Computed values

[RPBE//rev-vdW-DF2] CH3C(CH2)N + O → CH3C(CH)N + OH reaction with all species adsorbed on W(110): activation barrier from the separately adsorbed reactants = 1.31 eV
[optB86b-vdW] a parallel bilayer of MoS2 sliding from AbA BcB to AbA CaC stacking, at -4% biaxial strain, sites lettered from the bottom, anions in capitals (remark: the same calculation in r2SCAN+rVV10 missed its lab check; sensitive to the choice of valence shells): width of a shear domain wall (Frenkel-Kontorova model) = 4.66 nm
[CCSD(T)//PBE0-D3(BJ)] gas-phase reaction AlBr3 → AlBr2 + Br (remark: not checked against measurements): bond dissociation enthalpy at 298 K = 408.6 kJ/mol
[r2SCAN+rVV10] amorphous HfO2 with 6.7 OH per nm², (dimethylamino)trimethylsilane adsorbed, 1.19 nm² cell (remark: one patch of a glass that a learned potential made): shortest distance from the molecule's N to the surface's Hf = 2.73 Å, elongation of the molecule's most stretched Si-N bond on adsorption = 4 %, net Bader charge of the adsorbed molecule = 0.02 e
[PBE0-D3(BJ)] the gas-phase reaction AlCl2(NEtMe) → AlCl2 + NEtMe: Al-N distance to the leaving ligand in the reactant = 1.752 Å, total Wiberg-Mayer bond order to the leaving ligand = 0.91, relaxed force constant of the bond that breaks = 421 N/m, Bader charge on the leaving ligand in the reactant = -0.76 e, electronic dissociation energy to unrelaxed fragments = 387 kJ/mol
[HSE06 on r2SCAN geometries] low-density a-InGaZnO4 model with ρ = 4.75 g·cm⁻³, O atom (bonded to 2 In and 1 Ga at 1.82 to 2.11 Å) (the lower in coupling of 2 such), pristine, quenched model 5 (remark: such values missed their lab check; a learned potential made the glass): quadrupole coupling C_Q of ¹⁷O = 4.06 MHz
[transition-state theory on RPBE] a single Ru adatom at an A step (with a square microfacet) of Ni(111) (remark: the same calculation in r2SCAN+rVV10 missed its lab check on barriers; only a scale, as the barrier is under 3 kT): rate per path of hopping on the terrace (25 °C) = 1.6e+11 s⁻¹, rate per path of hopping on the terrace (100 °C) = 2.7e+11 s⁻¹, rate per path of hopping on the terrace (250 °C) = 4.8e+11 s⁻¹, rate per path of hopping on the terrace (400 °C) = 6.7e+11 s⁻¹
[B2GP-PLYP-D3(BJ)//ωB97X-D3(BJ)] gaseous In(vinyl)2, name: divinylindium (remark: not checked against measurements): vertical ionization energy = 6.97 eV, adiabatic ionization energy = 5.90 eV, vertical electron affinity = 1.01 eV, adiabatic electron affinity = 1.56 eV, anion vertical detachment energy = 1.89 eV